In-Ga-Zn oxide (amorphous, 4:2:3 metal atomic ratio), O atom (neighbours Ga at 1.82 Å (which has 4 O), Zn at 2.04 Å (3 O), In at 2.10 Å (5 O); 2.38 Å from the defect) at an O vacancy (charge +2; the missing O was bonded to 2 In, 1 Ga and 1 Zn; nearest metals Zn at 1.8 Å, Ga at 2.5 Å, In at 2.6 Å, In at 2.7 Å and Zn at 3.5 Å); LAK with a full core hole on r2SCAN geometries (remark: such values missed their lab check; a learned potential made the glass; the structure isn't a minimum in HSE06); shift of the onset of the O K-edge absorption (relative to the same atom without the defect): 0.74 eV; shift of the centroid of the O K-edge absorption (relative to the same atom without the defect): 0.06 eV
amorphous InGaZnO4, O atom (neighbours Zn at 2.02 Å (which has 3 O), Zn at 2.03 Å (4 O), In at 2.16 Å (6 O), In at 2.17 Å (6 O); 2.52 Å from the defect) at an O vacancy (charge 0; the missing O was bonded to 1 Ga and 2 Zn; nearest metals Ga at 1.5 Å, Zn at 1.5 Å, Zn at 2.2 Å, Ga at 3.2 Å and Ga at 3.6 Å); r2SCAN with half a core hole (remark: such values missed their lab check; a learned potential made the glass); shift of the onset of the O K-edge absorption (relative to the same atom without the defect): 0.06 eV; shift of the centroid of the O K-edge absorption (relative to the same atom without the defect): -0.29 eV
a-In2O3, O atom (of a hydroxyl; neighbours In at 2.23 Å (which has 6 O), In at 2.28 Å (6 O), In at 2.38 Å (6 O), In at 2.58 Å (6 O); H at 0.970 Å; 0.97 Å from the defect) at interstitial H (charge +1; as a hydroxyl; nearest metals In at 2.5 Å, In at 2.5 Å, In at 2.6 Å, In at 2.7 Å and In at 2.8 Å); r2SCAN with half a core hole (remark: such values missed their lab check; a learned potential made the glass); shift of the onset of the O K-edge absorption (relative to the same atom without the defect): 2.30 eV; shift of the centroid of the O K-edge absorption (relative to the same atom without the defect): 1.52 eV
In-Ga-Zn oxide (amorphous, 3:1:1 metal atomic ratio), O atom (neighbours Zn at 1.95 Å (which has 4 O), Zn at 1.96 Å (4 O), Zn at 2.05 Å (4 O), In at 2.23 Å (6 O); 2.9 Å from the defect) at an O vacancy (charge +2; the missing O was bonded to 2 In and 2 Zn; nearest metals In at 2.0 Å, Zn at 2.3 Å, Zn at 2.3 Å, In at 3.0 Å and Zn at 3.4 Å); r2SCAN with a full core hole (remark: such values missed their lab check; a learned potential made the glass; includes a lasting rearrangement of the glass); shift of the onset of the O K-edge absorption (relative to the same atom without the defect): 0.29 eV; shift of the centroid of the O K-edge absorption (relative to the same atom without the defect): 0.13 eV